Calculations on YMn2Ga2C (P4/mmm) (-3% uniaxial strain along [100], other dimensions held) with HISS yield a density of states within about 0.2 eV of the Fermi level of 0.291 states/eV per atom, a spin polarisation near the Fermi level of -7.83 %, a largest spin moment on one atom of 3.467 μB, an energy relative to the unstrained cell of 10.51 meV/atom and a uniaxial stress, positive in tension of -7.291 GPa.
Calculations on MoZnAl₂ (I4/mmm, tetragonal) with HSE06 yield a density of states within about 0.2 eV of the Fermi level of 0.052 states/eV per atom.
With PBEsol, we obtain for VNbC₂ (I4₁/amd, tetragonal) (lattice fixed to that of TaNbC₂) a density of states within about 0.2 eV of the Fermi level of 0.583 states/eV per atom.
Measurements on unstrained CrS (C2/c) find an ordered moment of 3.4 μB (for Cr, 77 K). Calculations on NiAs-type CrS (P6₃/mmc, hexagonal) (lattice fixed to that of NbS) with BLYP yield a density of states within about 0.2 eV of the Fermi level of 0.666 states/eV per atom, a mean Fermi velocity of 3.201 10⁵ m/s, a spin polarisation near the Fermi level of 20.37 % and a largest spin moment on one atom of 3.529 μB.
With rSCAN, we obtain for VB2 (R-3m) (-0.8% uniaxial strain along [0001]) a density of states within about 0.2 eV of the Fermi level of 0.181 states/eV per atom.
Calculations on 1T-TaS₂ with LDA+SOC yield a density of states within about 0.2 eV of the Fermi level of 0.456 states/eV per atom and a mean Fermi velocity of 5.718 10⁵ m/s.
Calculations on Sr₂AgAl (Fm3̄m, cubic) (lattice fixed to that of Sr₂AgZn) with HSE06 yield a density of states within about 0.2 eV of the Fermi level of 0.657 states/eV per atom and a mean Fermi velocity of 5.338 10⁵ m/s.
With r2SCAN+SOC, we obtain for MgSm2Y (P4mm) a density of states within about 0.2 eV of the Fermi level of 2.434 states/eV per atom, a largest spin moment on one atom of 5.676 μB and a largest orbital moment on one atom, in size of 0.732 μB.